Compound  Symmetry  Theory  Result
Rb2Cu2TiS4  P42/mcm, tetragonal  r2SCAN  nearest neighbours (Ti–S) 2.27 Å; nearest neighbours (Cu–S) 2.35 Å; nearest neighbours (Rb–S) 3.47 Å
barium calcium tungstate  Fm-3m, cubic  r2SCAN  nearest neighbours (W–O) 1.92 Å; nearest neighbours (Ca–O) 2.28 Å; nearest neighbours (Ba–O) 2.98 Å
ruthenium tetroxide  C2/c, monoclinic  r2SCAN+rVV10  nearest neighbours (Ru–O) 1.68 Å
Ag2ZnF5  Cc, monoclinic  r2SCAN  nearest neighbours (Zn–F) 1.94 Å; nearest neighbours (Ag–F) 2.08 Å
MnTi2F9  C2/m  r2SCAN+U  nearest neighbours (Ti–F) 1.85 Å; nearest neighbours (Mn–F) 2.08 Å
elpasolite Cs2NaScF6  Fm-3m, cubic  r2SCAN  nearest neighbours (Sc–F) 2.03 Å; nearest neighbours (Na–F) 2.38 Å; nearest neighbours (Cs–F) 3.12 Å
Ge2TeSe  R3m, rhombohedral  r2SCAN+rVV10  nearest neighbours (Ge–Se) 2.61 Å; nearest neighbours (Ge–Te) 2.75 Å
Hg3CdTe4  P-43m  r2SCAN+rVV10  nearest neighbours (Cd–Te) 2.82 Å; nearest neighbours (Hg–Te) 2.83 Å
γ′-V2O5  Pnma  r2SCAN  nearest neighbours (V–O) 1.58 Å
YbZnIn  P63/mmc, hexagonal  r2SCAN  nearest neighbours (Zn–In) 2.71 Å; nearest neighbours (Yb–Zn) 3.24 Å
TiW7  Im-3m  r2SCAN  nearest neighbours (Ti–W) 2.74 Å; nearest neighbours (W–W) 2.74 Å
AgSc(SeO4)2  C2/m  r2SCAN  nearest neighbours (Se–O) 1.61 Å; nearest neighbours (Sc–O) 2.06 Å; nearest neighbours (Ag–O) 2.36 Å
Ca2Mg(CO3)3  P31c, trigonal  r2SCAN  nearest neighbours (C–O) 1.28 Å; nearest neighbours (Mg–O) 2.08 Å; nearest neighbours (Ca–O) 2.34 Å
Sr2ZnP2  Cmc21  r2SCAN+rVV10  nearest neighbours (Zn–P) 2.46 Å; nearest neighbours (Sr–P) 2.94 Å
Rh2O2F3  C2/c, monoclinic  r2SCAN  nearest neighbours (Rh–O) 1.94 Å; nearest neighbours (Rh–F) 2.00 Å
EuCuSb  P63/mmc, hexagonal  r2SCAN  nearest neighbours (Cu–Sb) 2.58 Å; nearest neighbours (Eu–Cu) 3.35 Å